CsKPdI₄ (Pmmm) by r²SCAN => theoretical E_gap 1.23 eV
Ti₆Zn₂As (P-62m) by HSE06 => theoretical E_gap 0.00 eV
InCl₂Br (C2/m), +4.5% [010]/[001] shear strain by HISS => theoretical E_gap 4.88 eV
Zr₆GaSi (Pm-3) by SG4 => theoretical E_gap 0.00 eV
Ag₂CuTaTe₄ (P-42m), external pressure of 3 GPa by vdW-DF2 => theoretical E_gap 1.02 eV
Na2Zn2PAs (P-6m2) by HSE06 => theoretical E_gap 1.54 eV
CoNi2Ga (P4/mmm), on the lattice of PtNi2Ga by HSE06 => theoretical E_gap 0.00 eV
Cs₂Ni₂CoS₄ (Fmmm) by PBEsol => theoretical E_gap 0.00 eV
KNa₂LaI₆ (R3) by HSE06 => theoretical E_gap 4.58 eV
Ca2MgS3 (Cc), on the lattice of Ca2MgSe3 by HSEsol => theoretical E_gap 3.84 eV
MgAg₂Al₂ (C2/m), (001)-plane biaxial strain: +3.6%, cell clamped out of plane by PBEsol => theoretical E_gap 0.00 eV
ZrS₃ (P2₁/m), +2.25% axial strain in the [100] direction by LDA => theoretical E_gap 0.98 eV [measured: unstrained ZrS3 (ZrSe3 type, P21/m): optical gap 2.08 eV (single crystal, indirect exciton gap, E perpendicular to b, optical absorption)]
cubic Na3Sb (Fm-3m), +0.75% biaxial strain in the (001) plane by N12-SX => theoretical E_gap 0.89 eV [measured: Na3Sb (hexagonal, P63/mmc): band gap 1.1 eV (n-type photocathode)]
K4Se3S (P3m1) by MS2 => theoretical E_gap 1.62 eV
PbCd2SSe2 (P-3m1), on the lattice of PbSn2SSe2 by HSE06 => theoretical E_gap 1.00 eV
Li6AgAuO2 (P-6m2) by LAK => theoretical E_gap 0.63 eV
BaMoF6 (R-3) by optB88-vdW => theoretical E_gap 0.00 eV
KLiZnSe₂ (I-4m2) by PBEsol => theoretical E_gap 1.83 eV
SiTe₂ (I-42d), +1.6% axial strain in the [001] direction by HSE06 => theoretical E_gap 1.76 eV
t-HfO₂, +3% axial strain in the [001] direction by HSE06 => theoretical E_gap 6.41 eV [measured: unstrained HfO2 (phase not stated): band gap 6.0 eV]
RuPb2 (I4/mcm), at 1.5 GPa by r²SCAN => theoretical E_gap 0.00 eV
ordered Mg₀.₂₅Hg₀.₇₅Te (P-4m2) by HSE06 => theoretical E_gap 0.63 eV
Li₅AgIn₂Al₄Se₁₂ (I-4) by PBEsol => theoretical E_gap 1.83 eV
SrSn₂Sb₂ (R-3m), same cell size and shape as SrAl₂Sb₂ by HSE06 => theoretical E_gap 0.00 eV
Ca4N2ClI (R-3m), +2.4% biaxial strain in the (11-20) plane, other dimensions held by HSE06 => theoretical E_gap 3.20 eV
NaAuC₂ (P4/mmm) by MGGAC => theoretical E_gap 1.32 eV
Mg₃PtSi₃Ge₂ (P-62m) by r²SCAN-L => theoretical E_gap 0.00 eV
AgHg2GaTe4 (I-42m) by HSE06 => theoretical E_gap 0.56 eV
Ca₂CuB (R3m) by HSE06 => theoretical E_gap 0.00 eV
ordered Mg₀.₅Zn₀.₅Se (P3m1), external pressure of 4.5 GPa by HSE06 => theoretical E_gap 3.04 eV
Fe3Ge (Pm-3m) by N12-SX => theoretical E_gap 0.00 eV
TaMoNb₄W₆ (I4/mmm) by HISS+SOC => theoretical E_gap 0.00 eV